Computed values

According to WC, InGa2AlO6 in R3 has a computed widest gap near the Fermi level of 2.567 eV and a computed gap between filled and empty levels of 2.567 eV.

At the GGA-PBEsol level, a MnSb(10-10) slab in P63/mmc (6.9 Å film) shows a net magnetic moment of 1.67 μB per atom.

According to MACE-MPA-0 (machine-learned potential), Hf2ZrTiO8 in P2/m has a volume of 12.3 Å³ per atom.

According to GGA-PBE, a film with its surfaces parallel to the (10-10) planes of TiS (about 8 Å thick, with O for the outermost S) has a density of states within about 0.2 eV of the Fermi level of 1.041 states/eV per atom.